At the r2SCAN+rVV10 level, the (001) surface of CuHg2GaSe4 (space group I-4) (ending in CuHg over 2 Se) shows a work function of 5.28 eV.

At the r2SCAN+rVV10 level, neutral Va_S in GeSb4S7 (space group P2_1/m) (site 2e at 0.01 0.25 0.61, S-rich) shows a unrelaxed formation energy of 2.05 eV and a change of net moment of 0.0 μB.